Simulation summary

ZnSi2O5 in No. 63, (001) surface, 14.6 Å thick film by mTASK -> calculated electronic band gap 5.49 eV
Na2SrO2 in P-3m1, (11-20) surface, 7.5 Å film by PBEsol -> VBM depth below vacuum 3.59 eV
ScNiAl4 in No. 11 by PBEsol (remark: doubtful: it relaxed to a cell whose proportions differ from the given one's by over 8%) -> elastic Debye temperature θ_D 532.8 K
NaCu4SeS3 in No. 156 by r2SCAN -> calculated electronic band gap 0.00 eV
Ni3In in P63/mmc, Pd substituting for Ni, 1 in 18 by HISS (remark: doubtful: the cells may differ in a second way, such as a distortion that only some of them made, so their differences needn't come from the stated change) -> electronic density of states near the Fermi level (within about 0.4 eV) 0.224 states/eV per atom, spin polarisation near the Fermi level 6.72 %, total spin moment per cell 14.15 Bohr magnetons, maximum site-projected spin moment 0.935 Bohr magnetons
MgPt2AlGa in No. 42 by r2SCAN -> electronic density of states near the Fermi level (within about 0.4 eV) 0.363 states/eV per atom, mixing energy relative to MgPt2Ga2 and MgPt2Al2 in the Pmmn structure -1.510 meV per atom
In5As3Sb2 in No. 12, (100) surface, 9.3 Å thick film by HSE06 -> vacuum work function 4.58 eV
hexagonal lanthanum oxide in No. 164, Eu on the La site (Eu_La), 1 of 18 replaced by HSE06 -> calculated E_LUMO − E_HOMO 3.359 eV, total spin moment per cell 6 Bohr magnetons, maximum site-projected spin moment 5.965 Bohr magnetons